Computed values

amorphous Ga-Zn oxide (Ga:Zn = 2:1), O atom (neighbours Ga at 1.90 Å (which has 5 O), Zn at 1.90 Å (4 O), Zn at 1.95 Å (4 O)), defect-free, quenched sample 2, 1 eV broadening, energy scale calibrated to ZnO's measured peak | r²SCAN with half a core hole (remark: such values missed their lab check; a learned potential made the glass) | onset of the O K-edge absorption (where the cross-section reaches 0.25 Mb) 531.88 eV | centroid of the O K-edge absorption (over 528 to 548 eV) 538.92 eV | peak energy of the O K-edge absorption (1st of 3 peaks) 535.7 eV | peak energy of the O K-edge absorption (2nd of 3 peaks) 538.9 eV | peak energy of the O K-edge absorption (3rd of 3 peaks) 544.6 eV
antiferrodistortive strontium titanium oxide, Hg_Ti, charge -1, spin 1/2, about C1 symmetry, nucleus: O with 1 Ti at 1.76 Å, 1 Hg at 2.26 Å and 3 Sr at 2.48 to 2.88 Å, 2.26 Å from the atom with the most spin | HSE06 (remark: this charge is never the stable one; some of the distortion may be the host's own) | isotropic ¹⁷O hyperfine coupling a 9.50 MHz | axial ¹⁷O hyperfine coupling b (A∥ = a + 2b) 0.45 MHz | quadrupole coupling eQVzz/h of ¹⁷O 0.95 MHz | field-gradient asymmetry η 0.72 | net spin on the atom (in its Voronoi cell) -0.007 electrons | net s spin on the atom (in its PAW sphere) -0.001 electrons
the aqueous cleavage of the Si-O bond of Si(OH)3-OSiH3 (a cluster model of SiO2) by H3PO4, 4 further explicit waters, etchant at 1 mol/L, an alternative to the lowest path found, associative path | PBE0-D3(BJ)/SMD//B3LYP-D4 (remark: this method missed its lab check) | Gibbs energy barrier at 25 °C (largest rise from the reactants or any minimum reached first) 75.6 kJ/mol
aqueous conversion of [Ce(C6H6O7)(H2O)6]⁺ (capped square antiprismatic, doublet, ligand bound by 1 alcohol OH and 2 carboxyl O, protonated at carboxyl O and coordinated alcohol O) to [Ce(C6H6O7)(H2O)5]⁺ (square antiprismatic, doublet, ligand bound by 1 alcohol OH and 2 carboxyl O, protonated at carboxyl O and coordinated alcohol O), balanced by liquid water; ligand, in any protonation state: citrate | ωB97M-V/SMD//B3LYP-D4 with no outer waters (remark: not checked against measurements) | standard Gibbs energy change at 25 °C 14.2 kJ/mol
monoclinic hafnium dioxide, Sn_Hf–C_O center, charge -1, spin 1/2, on the O site with 4 Hf at a mean 2.20 Å, about C1 symmetry, nucleus: Sn with 5 O at 2.05 to 2.34 Å and 1 C at 2.06 Å, part of the defect, 2.06 Å from the atom with the most spin | HSE06 (remark: this charge is never the stable one) | net spin on the atom (in its Voronoi cell) -0.006 electrons | net s spin on the atom (in its PAW sphere) -0.013 electrons | net p spin on the atom (in its PAW sphere) -0.005 electrons | net d spin on the atom (in its PAW sphere) 0.006 electrons | net f spin on the atom (in its PAW sphere) 0.004 electrons
one O2 molecule on free-standing graphene with a six-atom hole (one ring) whose 6 rim atoms each carry one H | HSE06-D3(BJ) on r²SCAN+rVV10 geometries (remark: r2SCAN+rVV10 missed its lab check on the few such cases measured; the gas may also react with the sheet; partly strain, at r2SCAN+rVV10's lattice constant) | energy relative to the free gas (at the transition state for passing through) 1.45 eV | barrier to pass through the sheet from its physisorption well 1.55 eV
the reaction WCl5* → WCl4* + Cl* on Si-terminated tetragonal WSi2(112) precovered with 5.6 I per nm², 1.24 nm² cell | r²SCAN+rVV10//rev-vdW-DF2 (remark: the same calculation in rev-vdW-DF2 missed its lab check on clean surfaces' barriers; the layer has a lower arrangement that the search missed; the surface itself rearranges; the layer rearranges into a higher form than its reference, and a lower one may exist; may include a further rebuilding of the surface; it binds differently on the clean surface) | energy of the transition state less that on the clean surface, both relative to the gas 2.67 eV
α-SiO2 (cristobalite) (101) functionalized with 4.9 OCH3 groups per nm², etch step (*O)3Si(OCH3) + HF(g) + NH3(g) → (*O)2SiF(OCH3) + *OH + NH3(g) (HF breaking the Si-O back bond, with NH3 as the proton's relay), 1.63 nm² cell | HSE06-D3(BJ)//r²SCAN+rVV10 with a ωB97M-V cluster correction (remark: not checked against measurements; a better way to the gas may need less) | desorption energy of the gaseous product 0.50 eV
a Si dangling bond (backed by three C) near the interface of nitrided SiO2 on the polar faces of 4H-SiC, 0.7 Å into the 4H-SiC from interface 1, the Si face, (0001), of 4H-SiC against nitrided SiO2, total charge -1, reaction: Si-H + H in a bond of the channel → bare Si + H2 | r2SCAN (remark: one path at one site in one model; only one step of a longer route, starting from an intermediate; the same calculation in HSE06 missed its lab check) | energy of the initial state relative to the neutral dangling bond alone, H2 in the gas and an electron at the conduction edge of 4H-SiC -0.62 eV | energy of the transition state relative to the neutral dangling bond alone, H2 in the gas and an electron at the conduction edge of 4H-SiC 0.87 eV | energy of the final state relative to the neutral dangling bond alone, H2 in the gas and an electron at the conduction edge of 4H-SiC 0.09 eV
hydrogen-terminated AlN(0001) surface, reaction Ga(C2H5)3(g) + H* → Ga(C2H5)2* + C2H6(g) (exchange with a surface group; the molecule's C atom bonds to the surface group's H atom, and the rest of the molecule stays on the surface) at a surface Al atom, H on three top atoms in four, 1.00 nm² cell | rev-vdW-DF2//r²SCAN+rVV10 (remark: not checked against measurements; a higher saddle may lie on the way; a lower path may exist; the saddle covers only a later part of the step) | activation barrier (from an intermediate) 2.03 eV | transition-state energy (relative to the separated reactants) -0.70 eV
Al(CH3)2ClI* → Al(CH3)2Cl* + I* on Al/Cu-terminated η2-CuAl(001) (axes b < c < a) | optB88-vdW//rev-vdW-DF2 (remark: this method puts whole depositions too far uphill) | reaction energy (each species adsorbed separately) -0.30 eV
iridium (Ir) (Fm-3m, no. 225), Ar–vacancy complex, Ar next to 12 Ir, including the vacancy's formation, Ar taken from Ar gas | r2SCAN (remark: not checked against measurements) | solution energy (without zero-point energy) 8.53 eV | solution energy (with zero-point energy) 8.57 eV
an extra Pd atom in amorphous TaB2, relaxed from the largest voids, mean over sites | r2SCAN (remark: not checked against measurements; a learned potential made the glass; the glass settled further at some sites) | solution energy (against bulk Pd) 0.80 eV
reaction MoH2Cp2* → MoHCp2* + H* on Si-terminated tetragonal MoSi2(112) precovered with 3.0 (Cp) per nm², 1.65 nm² cell | RPBE//rev-vdW-DF2 (remark: the search may have missed a lower arrangement of the layer; any barrier to entering the layer is left out) | energy of the transition state relative to the gas-phase reactant 2.22 eV
hafnium monocarbide (HfC) (Fm-3m, no. 225), Ir_i | optB86b-vdW on r²SCAN geometries (remark: not checked against measurements; it pushes an atom of C off its site) | solution energy (against bulk Ir) 8.03 eV
bare Pd(111), Ga atom (in C2H5Ga; bonded to C, and to 3 Pd of the surface) of reacted GaEt3 (split into C2H5Ga (on Pd) and 2 × C2H5 (on Pd)), coverage 0.95 per nm² | r²SCAN ΔSCF on r²SCAN+rVV10 geometries (remark: not checked against measurements; other products may be lower) | core-level Ga 2p3/2 binding-energy shift (relative to Ga bonded to 3 C in gaseous GaEt3, after adding the adsorbate-free surface's work function) -1.29 eV | initial-state part of the Ga 2p3/2 shift (relative to Ga bonded to 3 C in gaseous GaEt3, after adding the adsorbate-free surface's work function) 1.68 eV | final-state (screening) part of the Ga 2p3/2 shift (relative to Ga bonded to 3 C in gaseous GaEt3, after adding the adsorbate-free surface's work function) -2.97 eV
reaction Mo(CH2CHCH2)Cp(CO)2* → Mo(cyclo[CCHCHCHCH])(CH2CHCH2)(CO)2* + H* on Mo(110) precovered with 9.1 CO per nm², 1.75 nm² cell | RPBE//rev-vdW-DF2 (remark: the barrier may be far too high, as the path may not begin at the reactant's lowest pose) | energy of the transition state less that on the clean surface, both relative to the gas 4.95 eV
pristine W(110), one impact of a neutral 5 eV H atom, incident along the normal, on a line that passes 0.87 Å from W at the top and 0.84 Å from W 2.1 Å below the top, slab at 0 K, depths below the host's highest atom, negative above it | r²SCAN molecular dynamics (remark: one trajectory, not a mean; leaves out the loss to the electrons, which may be larger) | distance from the projectile to its nearest atom (at 9.5 fs) 1.46 Å | distance from the projectile to its nearest atom (at 11.5 fs) 1.32 Å | distance from the projectile to its nearest atom (at 16.7 fs) 1.58 Å | distance from the projectile to its nearest atom (at 21.9 fs) 2.63 Å | distance from the projectile to its nearest atom (at 29.7 fs) 3.38 Å | distance from the projectile to its nearest atom (at 35.8 fs) 3.83 Å
hydroxylated hexagonal La2O3(0001) surface with 10.0 OH/nm², reaction O-H* + LaCp3 → O-La(C5H5)2* + CpH (first ligand exchange), 1.20 nm² cell | transition-state theory on rev-vdW-DF2//r²SCAN+rVV10 (remark: r2SCAN+rVV10 missed its lab check on barriers; a barrierless path may exist; a higher saddle may lie on the way; the products lie above the transition state) | log10 of the rate constant of crossing the barrier in s⁻¹ (from the adsorbed state, 100 °C) 5.5 | log10 of the rate constant of crossing the barrier in s⁻¹ (from the adsorbed state, 200 °C) 6.9 | log10 of the rate constant of crossing the barrier in s⁻¹ (from the adsorbed state, 300 °C) 7.8 | log10 of the rate constant of crossing the barrier in s⁻¹ (from the adsorbed state, 400 °C) 8.5
indium(III) arsenide (InAs) (F-43m, no. 216), under a constant hydrostatic pressure of 8 GPa, in tension along [111], other stresses relaxed, stress and strain counted from the hydrostatic state | RPBE | true tensile stress (at 1% tensile strain) 0.92 GPa | true tensile stress (at 2.5% tensile strain) 2.31 GPa | true tensile stress (at 5% tensile strain) 4.68 GPa | true tensile stress (at 7.5% tensile strain) 7.06 GPa | true tensile stress (at 10% tensile strain) 9.32 GPa | true tensile stress (at 12.5% tensile strain) 11.4 GPa
AlSb (110) surface, otherwise clean, reaction CH3* + H* → CH4(g) (recombinative desorption) at two top atoms that face each other across a trough (Al-CH3 and Sb-H), 1.61 nm² cell | HSE06-D3(BJ)//r²SCAN+rVV10 (remark: not checked against measurements) | reaction energy (to the separated products) -0.46 eV | reaction energy (to the adsorbed products, before desorption) -0.70 eV | desorption energy of the gaseous product 0.24 eV
diamond cubic elemental silicon, Se_Si–Se_Si center, charge +1, spin 1/2, about D3d symmetry, nucleus: Si with 4 Si at 2.35 to 2.36 Å, 4.41 Å from the atom with the most spin, mean of 6 alike | DD-PBE0 on HSE06 geometries (remark: probably depends on the cell's size; sensitive to the k-mesh) | net spin on the atom (in its Voronoi cell) 0.002 electrons
N_O point defect close to the interface of amorphous SiO2 on amorphous InGaZnO4, 2.5 Å into the amorphous InGaZnO4 from interface 1, at a site bonded to 1 Ga + 1 In + 1 Zn | HISS (remark: one site in one model; a nearby site is lower; a lower state of another sort isn't counted; includes a wider rearrangement of the stack; not converged with the cell's size; an unsure charge correction; its depth differs with its charge; the same calculation in HSE06 missed its lab check) | effective correlation energy U (charge +4) 0.12 eV
an O vacancy holding one H in amorphous SnO2 | DD-PBE0 (remark: a learned potential made the glass; not checked against measurements; leaves out levels buried in the valence band; some of its traps are shallow in r2SCAN, and may ionise in a larger cell) | standard deviation over sites of the filled Kohn-Sham defect level (charge -1) 0.49 eV